Calculated properties

| Crystal | Case | Theory | Remark | ⁸⁹Y Fermi contact coupling a_iso [MHz] | Y-89 axial HFCC b (A∥ = a_iso + 2b) [MHz] |
|---|---|---|---|---|---|
| bixbyite Y2O3 | Cl substitutional on O, charge -1, spin 1, about C1 symmetry, nucleus: Y with 6 O at 2.27 to 2.33 Å, 3.62 Å from the atom with the most spin | r2SCAN on HSE06 geometries | hardly checked against measurements for such a metal; the orbital term is left out, and may be large; the isotropic part lacks core polarization | -10.6 | -0.70 |